LiBiCl4 in C2/m, sheet, 1 layer by PBE+D3(BJ) -> VBM depth below vacuum 7.5 eV
GeSiO4 in P-421m, (100) surface, 8.7 Å film by HSE06 hybrid DFT -> VBM depth below vacuum 9.7 eV
FeMgClI₃, ultrathin sheet by HSE06 hybrid DFT (remark: doubtful) -> VBM depth below vacuum 6.5 eV
SnSi₂Ge₃ in I4̄m2, (1 0 0) surface, slab thickness 8.2 Å, H-passivated by DFT-LDA -> VBM depth below vacuum 4.3 eV